{"formula": "GaAlSb2", "sg": "Pmc21", "xc": "DFT-HSE06", "calculated band gap [eV]": 1.09}
{"formula": "GeO8SnZr2", "sg": "Cmmm", "xc": "DFT-PBEsol", "S-wave velocity of the polycrystalline material [km/s]": 4.098, "θ_D^el [K]": 598.0}
{"formula": "AsB4N3", "sg": "P-43m", "xc": "PBEsol0", "energy of mixing ΔE_mix (reference states: BN and BAs, both in space group F-43m) [meV per atom]": 715.6}
{"formula": "Na2RbSe4Ta", "sg": "I-42m", "case": "at a pressure of 8 GPa", "xc": "optB88-vdW", "average volume per atom [Å³ per atom]": 25.0}